Ti2IBr3 (space group No. 31) by r2SCAN+U+rVV10 → electric field gradient (EFG) V$_{zz}$ at iodine nuclei -3.62 ×10²¹ V/m², I-site field-gradient asymmetry parameter 0.92, magnitude of e²qQ/h at the I site 60.1 MHz, highest ν$_{NQR}$(I) 16.1 MHz
cubic NbU$_{3}$K$_{4}$O$_{12}$ (space group Im$\bar{3}$m) by r2SCAN+U → electric field gradient (EFG) V$_{zz}$ at potassium nuclei -0.96 ×10²¹ V/m², K-site field-gradient asymmetry parameter 0.00, magnitude of e²qQ/h at the K site 1.40 MHz, highest ν$_{NQR}$(K) 0.699 MHz, electric field gradient (EFG) V$_{zz}$ at niobium nuclei 0.00 ×10²¹ V/m²
trigonal Ir$_{2}$CoSc$_{3}$ (space group P$\bar{3}$m1) by DFT (r2SCAN) → electric field gradient (EFG) V$_{zz}$ at cobalt nuclei -0.56 ×10²¹ V/m², Co-site field-gradient asymmetry parameter 0.13, magnitude of e²qQ/h at the Co site 5.68 MHz, highest ν$_{NQR}$(Co) 1.21 MHz
tetragonal FeNbTi$_{2}$ (space group P4/mmm) by DFT (r2SCAN) → electric field gradient (EFG) V$_{zz}$ at titanium nuclei 0.68 ×10²¹ V/m², Ti-site field-gradient asymmetry parameter 0.00, magnitude of e²qQ/h at the Ti site 4.08 MHz, highest ν$_{NQR}$(Ti) 0.874 MHz, electric field gradient (EFG) V$_{zz}$ at niobium nuclei -1.27 ×10²¹ V/m², Nb-site field-gradient asymmetry parameter 0.00
LiPbP3O9 (space group P-1) by DFT (r2SCAN) → electric field gradient (EFG) V$_{zz}$ at lithium nuclei -0.075 ×10²¹ V/m², Li-site field-gradient asymmetry parameter 0.33, magnitude of e²qQ/h at the Li site 0.073 MHz, highest ν$_{NQR}$(Li) 0.037 MHz, electric field gradient (EFG) V$_{zz}$ at lead nuclei 9.98 ×10²¹ V/m², Pb-site field-gradient asymmetry parameter 0.20
triclinic C$_{26}$H$_{28}$Cl$_{2}$CuN$_{4}$O$_{8}$ (space group P$\bar{1}$) by r2SCAN+rVV10 → electric field gradient (EFG) V$_{zz}$ at copper nuclei -7.45 ×10²¹ V/m², Cu-site field-gradient asymmetry parameter 0.34, magnitude of e²qQ/h at the Cu site 39.6 MHz, highest ν$_{NQR}$(Cu) 20.2 MHz, electric field gradient (EFG) V$_{zz}$ at chlorine nuclei 12.9 ×10²¹ V/m², Cl-site field-gradient asymmetry parameter 0.23
orthorhombic Au$_{4}$AgPt (space group Cmc2$_{1}$) by DFT (r2SCAN) → electric field gradient (EFG) V$_{zz}$ at silver nuclei -3.30 ×10²¹ V/m², Ag-site field-gradient asymmetry parameter 0.63
monoclinic TcAc$_{2}$LiO$_{6}$ (space group P2$_{1}$/c) by DFT (r2SCAN) → electric field gradient (EFG) V$_{zz}$ at lithium nuclei 0.073 ×10²¹ V/m², Li-site field-gradient asymmetry parameter 0.83, magnitude of e²qQ/h at the Li site 0.071 MHz, highest ν$_{NQR}$(Li) 0.039 MHz, electric field gradient (EFG) V$_{zz}$ at actinium nuclei -14.5 ×10²¹ V/m², Ac-site field-gradient asymmetry parameter 0.35
tetragonal Sn$_{2}$InZnBa (space group I$\bar{4}$m2) by DFT (r2SCAN) → electric field gradient (EFG) V$_{zz}$ at tin nuclei -6.49 ×10²¹ V/m², Sn-site field-gradient asymmetry parameter 0.99
orthorhombic Ir$_{3}$Cr$_{2}$V (space group Cmmm) by DFT (r2SCAN) → electric field gradient (EFG) V$_{zz}$ at vanadium nuclei -0.81 ×10²¹ V/m², V-site field-gradient asymmetry parameter 0.97, magnitude of e²qQ/h at the V site 1.02 MHz, highest ν$_{NQR}$(V) 0.197 MHz, electric field gradient (EFG) V$_{zz}$ at chromium nuclei 0.80 ×10²¹ V/m², Cr-site field-gradient asymmetry parameter 0.63
tetragonal In$_{6}$Pd$_{4}$La (space group I$\bar{4}$2m) by DFT (r2SCAN) → electric field gradient (EFG) V$_{zz}$ at lanthanum nuclei 11.6 ×10²¹ V/m², La-site field-gradient asymmetry parameter 0.00, magnitude of e²qQ/h at the La site 57.6 MHz, highest ν$_{NQR}$(La) 12.3 MHz, electric field gradient (EFG) V$_{zz}$ at palladium nuclei -4.09 ×10²¹ V/m², Pd-site field-gradient asymmetry parameter 0.63
monoclinic ordered Sr$_{0.5}$Ca$_{0.5}$PbCl$_{4}$ (space group P2/m) by r2SCAN+rVV10 → electric field gradient (EFG) V$_{zz}$ at strontium nuclei 3.49 ×10²¹ V/m², Sr-site field-gradient asymmetry parameter 0.47, magnitude of e²qQ/h at the Sr site 25.7 MHz, highest ν$_{NQR}$(Sr) 4.21 MHz, electric field gradient (EFG) V$_{zz}$ at calcium nuclei 0.91 ×10²¹ V/m², Ca-site field-gradient asymmetry parameter 0.60
monoclinic SnCrF$_{4}$ (space group C2/c) by r2SCAN+U → electric field gradient (EFG) V$_{zz}$ at chromium nuclei -3.34 ×10²¹ V/m², Cr-site field-gradient asymmetry parameter 0.37, magnitude of e²qQ/h at the Cr site 12.1 MHz, highest ν$_{NQR}$(Cr) 6.19 MHz, electric field gradient (EFG) V$_{zz}$ at tin nuclei -23.0 ×10²¹ V/m², Sn-site field-gradient asymmetry parameter 0.28
orthorhombic ScCuSrTe$_{2}$S (space group Cmcm) by DFT (r2SCAN) → electric field gradient (EFG) V$_{zz}$ at tellurium nuclei 8.97 ×10²¹ V/m², Te-site field-gradient asymmetry parameter 0.01, electric field gradient (EFG) V$_{zz}$ at sulfur nuclei 3.91 ×10²¹ V/m², S-site field-gradient asymmetry parameter 0.05, magnitude of e²qQ/h at the S site 6.55 MHz, highest ν$_{NQR}$(S) 3.28 MHz
trigonal ordered CsGdSe$_{0.5}$S$_{1.5}$ (space group P3m1) by r2SCAN+rVV10 → electric field gradient (EFG) V$_{zz}$ at selenium nuclei 0.97 ×10²¹ V/m², Se-site field-gradient asymmetry parameter 0.02
CaY5 (space group P-62m) by DFT (r2SCAN) → electric field gradient (EFG) V$_{zz}$ at calcium nuclei 0.45 ×10²¹ V/m², Ca-site field-gradient asymmetry parameter 0.00, magnitude of e²qQ/h at the Ca site 0.447 MHz, highest ν$_{NQR}$(Ca) 0.096 MHz